DFT results

InMg2Pd in P4/mmm, #123 by MS2 (remark: doubtful: the cell and its end members may not have kept one structure) → ΔE_mix vs. Pm-3m Pd3In and Pm-3m Mg3In -165.3 meV atom⁻¹